r2SCAN gives Ba$_{2}$Pt$_{4}$AgIn$_{3}$ in P$\bar{4}$m2, tetragonal a Fermi-level density of states g(E$_{F}$) in the presence of SOC of 0.48 per eV per atom. r2SCAN predicts that YScAu in Pnma, orthorhombic has a Fermi-level density of states g(E$_{F}$) in the presence of SOC of 0.56 per eV per atom. r2SCAN predicts that Lu$_{2}$Ir$_{3}$Si$_{5}$ in Ibam, orthorhombic has a Fermi-level density of states g(E$_{F}$) in the presence of SOC of 0.31 per eV per atom and a spin-orbit-corrected cohesive energy E$_{coh}$ of 6.05 eV atom⁻¹. r2SCAN+rVV10 predicts that Ba2InSbP in P21/m has a Fermi-level density of states g(E$_{F}$) in the presence of SOC of 0.52 per eV per atom.